r2SCAN predicts that ZrNbCN (P3m1) has a ρ(300 K) of 24 uOhm cm.
GW (G0W0 from PBE) gives zinc-blende AlAs (F-43m) (+1.5% uniaxial strain along [111]) a calculated minimum direct band gap of 2.570 eV. When unstrained AlAs (zincblende, F-43m) is measured, the smallest direct gap is 2.95 eV (300 K).